Calculated properties

formula & symmetry & method & result \\
\hline
KBiP4O12 & P21 & r2SCAN shifted to the HSE06 gap & long-wavelength refractive index 1.68; clamped-ion dielectric permittivity ε(∞) 2.81; n at 589 nm 1.69; long-wavelength birefringence 0.006; Δn(589 nm) 0.007; V$_d$ 54 \\
Sr$_3$SbAs & Pmmn & r2SCAN+rVV10 shifted to the HSE06 gap & long-wavelength refractive index 2.82; clamped-ion dielectric permittivity ε(∞) 7.97; n at 589 nm 3.77; long-wavelength birefringence 0.113; Δn(589 nm) 0.824; lowest photon energy with direct absorption coefficient α$_{dir}$ ≥ 1 μm⁻¹ 1.57 eV \\
C$_{14}$H$_{12}$MnNO$_3$ & P$\bar{1}$ & r2SCAN+rVV10 shifted to the HSE06 gap & long-wavelength refractive index 1.86; clamped-ion dielectric permittivity ε(∞) 3.46; n at 589 nm 1.92; long-wavelength birefringence 0.134; Δn(589 nm) 0.142; V$_d$ 18 \\
IrSiTe & P2$_1$/c & r2SCAN shifted to the HSE06 gap & long-wavelength refractive index 3.90; clamped-ion dielectric permittivity ε(∞) 15.2; n at 589 nm 4.86; long-wavelength birefringence 0.280; Δn(589 nm) 0.615; lowest photon energy with direct absorption coefficient α$_{dir}$ ≥ 1 μm⁻¹ 1.75 eV \\
Ag2VO(P2O7) & P21/c & r2SCAN+U shifted to the HSE06 gap & long-wavelength refractive index 1.85; clamped-ion dielectric permittivity ε(∞) 3.43; n at 589 nm 1.89; long-wavelength birefringence 0.104; Δn(589 nm) 0.122; V$_d$ 28 \\
Ba$_3$Al$_{10}$TiO$_{20}$ & C2/m & r2SCAN shifted to the HSE06 gap & long-wavelength refractive index 1.73; clamped-ion dielectric permittivity ε(∞) 2.99; n at 589 nm 1.75; long-wavelength birefringence 0.040; Δn(589 nm) 0.045; V$_d$ 52 \\
C$_{10}$H$_{14}$Cl$_4$N$_4$Zn & C2/c & r2SCAN+rVV10 shifted to the HSE06 gap & long-wavelength refractive index 1.75; clamped-ion dielectric permittivity ε(∞) 3.06; n at 589 nm 1.79; long-wavelength birefringence 0.220; Δn(589 nm) 0.242; V$_d$ 22 \\
AgIn$_2$Po$_3$I & Cm & r2SCAN+rVV10 shifted to the HSE06 gap & long-wavelength refractive index 3.12; clamped-ion dielectric permittivity ε(∞) 9.76; n at 589 nm 3.55; long-wavelength birefringence 0.084; Δn(589 nm) 0.359; lowest photon energy with direct absorption coefficient α$_{dir}$ ≥ 1 μm⁻¹ 0.79 eV \\
Na2TlSbF6 & R3 & r2SCAN shifted to the HSE06 gap & long-wavelength refractive index 1.64; clamped-ion dielectric permittivity ε(∞) 2.68; n at 589 nm 1.66; long-wavelength birefringence 0.034; Δn(589 nm) 0.037; V$_d$ 32 \\
GdRhTe & F-43m & r2SCAN shifted to the HSE06 gap & long-wavelength refractive index 3.72; clamped-ion dielectric permittivity ε(∞) 13.8; n at 589 nm 4.20; lowest photon energy with direct absorption coefficient α$_{dir}$ ≥ 1 μm⁻¹ 1.11 eV; calculated optical absorption onset relative to E$_g$ 0.32 eV; lowest photon energy with direct absorption coefficient α$_{dir}$ ≥ 10 μm⁻¹ 1.65 eV \\
FrCu2Cl3 & Cmcm & r2SCAN+rVV10 shifted to the HSE06 gap & long-wavelength refractive index 1.83; clamped-ion dielectric permittivity ε(∞) 3.36; n at 589 nm 1.87; long-wavelength birefringence 0.033; Δn(589 nm) 0.034; V$_d$ 34 \\
NpSn2Cl8 & C2/m & r2SCAN+rVV10 shifted to the HSE06 gap & long-wavelength refractive index 2.03; clamped-ion dielectric permittivity ε(∞) 4.10; n at 589 nm 2.12; long-wavelength birefringence 0.080; Δn(589 nm) 0.092; lowest photon energy with direct absorption coefficient α$_{dir}$ ≥ 1 μm⁻¹ 2.80 eV \\